crystal  symmetry  case  theory  result  expt.
Pb7GaTi8O24  P4mm  -  DFT (r2SCAN)  magnetization M 0.0 Bohr magnetons per atom  -
Gd7Ni8AlO16  P-1  -  DFT (r2SCAN)  shear modulus 31 GPa; Young's modulus 85 GPa  -
ordered Rb0.5Na2.5As  #71  -  r2SCAN+rVV10  elongation of the Wulff shape 1.05; flatness of the crystal's equilibrium form 1.1; area fraction of the dominant facet family in the Wulff shape 26 %; Wulff-averaged surface energy 0.37 J/m²; 5 nm particle formation energy -0.388 eV per atom; sphericity Ψ of the equilibrium particle shape 0.94  -
(100)-oriented Ni2Si surface  #62  spin polarization neglected  DFT (r2SCAN)  electron work function 4.8 eV  Ni2Si (Pnma): work function = 4.94 eV
TeSO4  #9  -  HSE06, of the electrons alone, at long wavelengths  birefringence Δn 0.261; refractive index 1.902  -
post-perovskite PtCaO3  -  -  hybrid DFT (HSE06)  magnetization M 0.0 Bohr magnetons per atom  -
(101)-oriented SnHo2Te surface  #141  -  DFT (r2SCAN)  surface formation energy 0.8 J/m²  -
NbHfC  #31  B at an interstitial site  DFT (r2SCAN)  E_b of one added B atom 0.72 eV; relaxation volume of one B interstitial 2.5 Å3; net cell magnetic moment change ΔM for one added B atom 0.00 Bohr magnetons  -
Sn3Pb3Mn10  #189  -  DFT (r2SCAN)  incompressibility 46 GPa  -
(10-10)-oriented GaIrLi surface  #194  -  DFT (r2SCAN)  surface formation energy 1.2 J/m²  -
Sc2AsS  #166  N at an interstitial site  DFT (r2SCAN)  E_b of one added N atom -0.08 eV; relaxation volume of one N interstitial 16.6 Å3; net cell magnetic moment change ΔM for one added N atom 0.00 Bohr magnetons  -
(110)-oriented InMn3N surface  #221  -  DFT (PBEsol)  electron work function 4.4 eV  -